With r²SCAN, we obtain for Sc2VO8As (#119) a vibrational frequency with the highest IR intensity of 789 cm⁻¹, a band strength A of the most intense IR absorption of 4578 km/mol, a total infrared intensity of 12350 km/mol and a frequency of the highest polar LO mode of 964 cm⁻¹.

With r²SCAN+rVV10, we obtain for Ga2ZnTe3S (#1) a vibrational contribution to the free energy at 50 K of 27 meV per atom, a vibrational contribution to the free energy at 100 K of 22 meV per atom, a vibrational contribution to the free energy at 200 K of -2 meV per atom, a vibrational contribution to the free energy at 298 K of -36 meV per atom, a vibrational contribution to the free energy at 600 K of -184 meV per atom and a vibrational contribution to the free energy at 1000 K of -440 meV per atom.